First-principles data

Crystal & Space group & System & Method & Result \\
\hline
RuRh2Zn & I-4m2 & - & GGA-PBEsol & theoretical band-gap energy 0.0 eV \\
MoSi2-type Ti2Zn & - & - & r²SCAN & volume 16 A^3/atom \\
IrCrO4 & Cmmm & - & LDA & net magnetic moment μ 0.3 μB/atom \\
V2MnOs2 & I4mm & - & r²SCAN & mass per unit volume 13.75 g/cm^3; average nearest-neighbor distance ⟨d_NN⟩ 2.497 Å; mean interatomic distance between manganese and its 8 nearest neighbouring atoms 2.545 Å; mean interatomic distance between osmium and its 8 nearest neighbouring atoms 2.606 Å \\
YSc2InN4 & Pmmm & +0.75% biaxial strain in the (010) plane & PET-OMat-S (machine-learned potential) & elastic strain energy 1.514 meV per atom; mean biaxial stress (tension positive) 2.482 GPa \\
Ga2AlP2As & I-4m2 & -2.25% biaxial strain in the (001) plane & PET-OMAD-S (machine-learned potential) & volume 21 A^3/atom \\
InAl2As2Bi & Pm & - & SOGGA11 & formation energy per atom -0.2 eV atom⁻¹ \\
Li2Ba2ZrS5 & C2/m & +1% biaxial strain in the (001) plane & r²SCAN & cell parameter a 13.79 Å; b-axis length 4.068 Å; cell length c 9.646 Å; mass per unit volume 3.778 g/cm^3; average nearest-neighbor distance ⟨d_NN⟩ 2.554 Å; shortest Zr–neighbor distance in the first coordination shell 2.534 Å \\